Calculated properties

When a (101̄1)-oriented A-type lanthana surface (11.8 Å film) is calculated with HSE06 hybrid DFT, the E_surf is 1.19 J/m^2.
When a (110)-oriented Br₆Fr₂Nb surface in No. 225 (15.2 Å film) is calculated with r2SCAN meta-GGA, the work function Φ is 4.28 eV.
We ran MS-PBEl on Al₂CuPtRu₂ in No. 123 and found that its density of states within about 0.4 eV of the Fermi energy is 0.806 states/eV per atom.
We ran MS-B86bl on a (110)-oriented SnTa₈ surface in No. 139 (20.8 Å film) (remark: doubtful: it includes the strain energy of another functional's geometry) and found that its E_surf is 2.93 J/m^2.